Calculated properties

With HSE06, we obtain for the (100) surface of Ba$_2$TbNbO$_6$ in I4/m, No. 87 (t$_{film}$ = 5.9 Å) (remark: doubtful: it includes the strain energy of another functional's geometry) a surface energy of 0.89 J/m².
Calculations on the (010) surface of MgVO$_3$ in Cmcm, No. 63 (t$_{film}$ = 5.1 Å) with r²SCAN+rVV10 yield a surface energy of 0.98 J/m².
With PBEsol, we obtain for the (100) surface of In8Sn3 in C2/m (5.1 Å film) a surface energy of 0.46 J/m².
Calculations on the (10-10) surface of Rb2AgCoCl6 in P-3m1 (11.8 Å film) with TM (remark: doubtful: it includes the strain energy of another functional's geometry) yield a surface energy of 0.15 J/m².
Calculations on the (110) surface of Sr$_3$CaZn$_2$ in P4/mmm, No. 123 (t$_{film}$ = 8.2 Å) with r2SCAN yield a surface energy of 0.53 J/m².
Calculations on the (100) surface of Hf$_2$WTiO$_8$ in Cmm2, No. 35 (t$_{film}$ = 10.0 Å) with PET-OMat-S (machine-learned potential) yield a surface energy of 1.05 J/m².
With r2SCAN, we obtain for the (101) surface of NbCrN in P4/nmm (5.5 Å film) a surface energy of 3.66 J/m².
Calculations on the (001) surface of germanium oxide in C2/m, No. 12 (t$_{film}$ = 6.0 Å) with HSE06 yield a surface energy of 0.56 J/m².
Calculations on the (100) surface of CaPdBi in Pnma, No. 62 (t$_{film}$ = 3.7 Å) with HSE06 (remark: doubtful: it includes the strain energy of another functional's geometry) yield a surface energy of 0.77 J/m².
With GAM, we obtain for the (11-20) surface of Al$_5$P$_2$AsSb$_2$ in R3m, No. 160 (t$_{film}$ = 4.1 Å) (remark: doubtful: it includes the strain energy of another functional's geometry) a surface energy of 0.37 J/m².
Calculations on the (100) surface of BaAuIn$_2$Ge in I4mm, No. 107 (t$_{film}$ = 4.7 Å) with r2SCAN yield a surface energy of 0.67 J/m².
Calculations on the (010) surface of CrPdAs in Pnma (5.7 Å film) with PBEsol yield a surface energy of 1.42 J/m².
With r2SCAN, we obtain for the (100) surface of Sc$_5$GeTe$_4$ in I4/m, No. 87 (t$_{film}$ = 18.2 Å) a surface energy of 0.80 J/m².
Calculations on the (11-20) surface of AuInSn$_2$ in R3m, No. 160 (t$_{film}$ = 4.3 Å) with PBEsol yield a surface energy of 0.61 J/m².
With LDA, we obtain for the (100) surface of RbKS in Pnma, No. 62 (t$_{film}$ = 12.2 Å) (remark: doubtful: it includes the strain energy of another functional's geometry) a surface energy of 0.37 J/m².
With SevenNet-0 (machine-learned potential), we obtain for the (100) surface of MgHg$_2$S$_3$ in Cmc2$_1$, No. 36 (t$_{film}$ = 12.3 Å) a surface energy of 0.12 J/m².